Within harmonic transition-state theory on RPBE//rev-vdW-DF2, the reaction RhF6* + Si* → RhF5* + SiF* on Rh(111) precovered with 9.9 Si per nm² (1.01 nm² cell) (remark: an adsorbed state may be short-lived; it may split as it lands; the surface itself rearranges; only an estimate, as no saddle converged; may be too fast, as any rise to the separated fragments isn't counted) is found to have a lg(k_f/s⁻¹) at 200 °C, site-normalised, unit coverages of 7.5, a lg(k_f/s⁻¹) at 300 °C, site-normalised, unit coverages of 8.4 and a lg(k_f/s⁻¹) at 400 °C, site-normalised, unit coverages of 9.0.